{"formula": "triclinic Ge4SeS3", "sg": "P-1", "case": "Cu(i) center, ordered compound, μ_i set to the pure elements", "xc": "rev-vdW-DF2 with HSE06 band edges", "remark": "a lower state may be missing; not checked against measurements", "defect formation energy E^f for a mid-gap Fermi level [eV]": 0.82, "most stable charge state with the Fermi level at midgap [e]": 1}
{"formula": "hexagonal gallium mononitride", "case": "(Li(Ga)–P(N)) defect complex, charge -2, atom: P with 3 Ga at 2.19 Å and 1 Li at 2.23 Å, part of the defect", "xc": "r²SCAN ΔSCF", "remark": "such values missed their lab check, which had only other elements", "P 2p core-level binding energy shift relative to substitutional P on the Ga site in charge state +2 [eV]": -7.59, "P 2p initial-state CLS vs. P_Ga (q = +2) [eV]": -7.13, "core-hole screening contribution to the P 2p binding-energy shift with respect to substitutional P_Ga with charge +2 [eV]": -0.46}
{"formula": "loss of one F atom from adsorbed AlH2F to the surface, forming AlH2* and F*, on Al-terminated Ni2Al3(10-11)", "xc": "harmonic transition-state theory on RPBE//rev-vdW-DF2", "200 °C forward rate constant, log10(k/s⁻¹)": 9.1, "300 °C forward rate constant, log10(k/s⁻¹)": 9.8, "400 °C forward rate constant, log10(k/s⁻¹)": 10.2, "lg(k_rev/s⁻¹) at 300 °C, site-normalised, unit coverages": 10.5, "log10 of the reaction probability per gas-surface collision at 300 °C": 0.0}
{"formula": "initially bare diamond(100), with symmetric dimers (2×1), after adsorbing 15.8 HF per nm²", "case": "removal of one surface atom as CF(g), A = 1.01 nm² per surface cell", "xc": "rev-vdW-DF2//r²SCAN+rVV10", "remark": "not checked against measurements; an upper bound; r2SCAN+rVV10's magnetism here may be an artefact", "E_rem, lowest value among the sites found, any ligands sourced from the surface [eV]": 9.00}
{"formula": "interstitial H near the interface of pseudomorphic Al0.5Ga0.5N on GaN(0001)", "case": "2.7 Å into the GaN from interface 1, the Ga face, (0001), of GaN against Al0.5Ga0.5N, bonded to 1 N at charge +1, bonded to 3 Ga at charge -1", "xc": "HISS", "remark": "one site in one model; shallow levels aren't counted; its depth differs with its charge", "equilibrium charge state with E_F = E_VBM of GaN [e]": 1, "stable charge q at the GaN conduction-band edge Fermi level position [e]": -1}
{"formula": "perovskite BaTiO3 where K substitutes for 2 Ba and Nb substitutes for 2 Ti, per 8 formula units", "case": "stress-free monoclinic Cm structure, one SQS configuration", "xc": "HSE06 on r²SCAN+rVV10 geometries", "remark": "not checked against measurements", "computed E_gap [eV]": 3.4}
{"formula": "SrZrO3–BaZrO3 perovskite superlattice with (111) orientation", "case": "1 and 1 cation planes in turn, stress-free, space group Pmn21, pseudocubic axes a ≤ b ≤ c", "xc": "GGA-PBEsol", "remark": "the same calculation in PBEsol on the r2SCAN+rVV10 structure missed its lab check", "electronic dielectric constant along a": 4.80, "ion-clamped dielectric constant along b": 4.82, "ε^∞_cc": 4.82}
{"formula": "cubic titanium(III) nitride", "sg": "Fm-3m", "case": "vanadium substitutional on titanium, element-rich limits at μ_i = μ_i(pure element) or where a vacancy formation energy reaches zero, other compounds neglected", "xc": "PBEsol on r²SCAN geometries", "remark": "not checked against measurements", "solution energy of V under Ti-rich conditions, relative to bulk V [eV]": 0.40, "solution energy of V under N-rich conditions, relative to bulk V [eV]": -2.13}
{"formula": "H3O⁺-promoted hydrolysis in water of the Ti-O bond in Ti(OH)3-OSi(OH)3, a cluster model of titanium silicate", "case": "1 M etchant, +3 explicit H2O, hydrolytic cleavage", "xc": "B3LYP-D4/C-PCM", "remark": "this method missed its lab check; the metal has fewer neighbors than in many solids, so may react far more easily than its film; the metal may hold too few waters; ωB97M-V's barriers on metals are below measured ones; forms with a further bridge, which can be much lower, were left out", "G(top) − G(bottom) at 25 °C for the two points that set the ωB97M-V barrier [kJ mol⁻¹]": 29.5}
{"formula": "polar Pca2₁ phase of Hf0.5Zr0.5O2 with 3.12 cat.% Sr and compensating vacancies on 1.56% of O sites", "case": "film orientation (001), biaxial strain +2%, one Zr16Hf15SrO63 SQS, switching path: uniform, via tetragonal", "xc": "r²SCAN+rVV10", "remark": "not checked against measurements; the tetragonal structure is no minimum here, so the path may pass by others", "relative energy of the reversed state (initial state = 0, dopants not redistributed) [meV per formula unit]": 22.6, "c-axis spontaneous polarization, half the polarization change on switching [μC/cm2]": 41.4}
{"formula": "amorphous phase of InGaZnO4", "case": "reaction Zn-O + HCl → Zn-Cl + H-O of one molecule with one Zn-O bond, one scissile bond of 1.92 Å picked for a low-energy TS, attacked Zn centre bearing 4 O, departing O bearing 2 Ga and 1 Zn at 122° and 123° to the scissile bond", "xc": "r²SCAN on r²SCAN+rVV10 geometries", "remark": "the same calculation in r2SCAN+rVV10 missed its lab check on reaction energies; a learned potential made the glass; other bonds change too; the search is unsure in glasses with a metal; the molecule falls apart with no barrier; the attacked bond doesn't fully break; the energy may include a settling of the glass", "net reaction energy E_rxn (reference: molecule in vacuum and empty glass matrix, negative values favorable) [eV]": -0.12}
{"formula": "baddeleyite-type hafnium(IV) oxide", "case": "(Sr(Hf)–H(i)) defect complex, charge -1, atom: Sr with 7 O at 2.27 to 2.46 Å and 1 H at 2.76 Å, part of the defect", "xc": "PBEsol ΔSCF on r²SCAN geometries", "remark": "such values missed their lab check, which had only other elements", "Sr 3d core-level binding energy shift relative to substitutional Sr on the Hf site in charge state -2 [eV]": 0.38}
{"formula": "interstitial H in amorphous In-Sn oxide (In:Sn = 5:1)", "xc": "HSE", "remark": "a learned potential made the glass; not checked against measurements; the RPA puts such levels lower in energy; some of its traps are shallow in r2SCAN, and may ionise in a larger cell", "standard deviation over samples of the +1/-1 occupancy level, each charge at its most stable site [eV]": 0.20}
{"formula": "amorphous Ga2O3", "case": "Ga atom (with a share of the trapped electrons; neighbours O at 1.86, 1.94, 1.98 and 2.26 Å; nearest metal Ga at 2.53 Å; 1.81 Å from the defect) at an O vacancy with one H 3.0 Å away (charge -1; as H on metal; the missing O was bonded to 3 Ga; the metals nearest to the vacant site are Ga at 1.5 Å, Ga at 1.8 Å, Ga at 2.3 Å, Ga at 3.2 Å and Ga at 3.5 Å)", "xc": "r²SCAN", "remark": "such values missed their lab check; a learned potential made the glass; metals trap two of the electrons; the sign means little, as η is near 1", "⁷¹Ga quadrupole coupling constant (C_Q) [MHz]": -12.7, "electric field gradient asymmetry parameter": 0.94}
{"formula": "Si/Ti co-substituted Pca2₁ ZrO2 (Si on 3.12% of cation sites, Ti on 3.12% of cation sites)", "case": "fully relaxed, one Zr30SiTiO64 SQS, uniform shift-across (SA) switching path through Pbcm, O passing through the cation planes", "xc": "r²SCAN", "remark": "the same calculation in r2SCAN+rVV10 missed its lab check; the polar phase is strongly distorted; real films switch at far lower fields", "E_c,int from the path's maximum slope, forward direction [MV/cm]": 32.7, "backward intrinsic coercive field (maximum-slope estimate from the switching path) [MV/cm]": 13.8}
{"formula": "hafnium zirconate", "sg": "Pc", "case": "(Sr(Hf)–Y(Zr)) defect complex, polar orthorhombic phase, Hf and Zr in alternate (001) planes, charge -1, atom: Y with 8 O at 2.11 to 3.06 Å, part of the defect", "xc": "r²SCAN ΔSCF", "remark": "such values missed their lab check, which had only other elements", "Y 3d core-level binding energy shift relative to substitutional Y on the Hf site in charge state -1 [eV]": 0.14, "Y 3d initial-state CLS vs. Y_Hf (q = -1) [eV]": 0.16, "core-hole screening contribution to the Y 3d binding-energy shift with respect to substitutional Y_Hf with charge -1 [eV]": -0.02}